Simulation summary

| crystal | symmetry | system | functional | net spin moment [μB per atom] | measured |
|---|---|---|---|---|---|
| SmSbTe | P4/nmm, tetragonal | - | SCAN | 1.76 | - |
| HfFe6Ge6 | P6/mmm, hexagonal | - | DFT (LDA) | 0.62 | - |
| HfFe5Sn2Ge2 | Cm, monoclinic | - | DFT (PBE) | 0.84 | - |
| MnFe2Co3 | Cmmm, orthorhombic | - | DFT (r2SCAN) | 2.33 | - |
| V2NbMoO8 | Cmmm, orthorhombic | - | DFT (PBE) | 0.33 | - |
| NdMn2Si2 | I4/mmm, tetragonal | uniaxially strained by -2% along [001] | DFT (PBEsol) | 1.30 | unstrained NdMn2Si2 (ThCr2Si2 type, I4/mmm): saturation moment per atom = 1.03 μB (powder, 4.2 K, at 20 kOe, Faraday method) |
| CuCr4AlTe8 | F-43m | +2.4% uniaxial strain along [110], other dimensions held | DFT (PBE) | 0.86 | - |
| ferric phosphate-II | - | - | DFT (r2SCAN) | 0.83 | - |